Crystal & System & Theory & Ionization potential [eV] \\
\hline
anticotunnite disodium sulfide & (001)-oriented surface, 4.2 Å thick film & PBEsol & 3.08 \\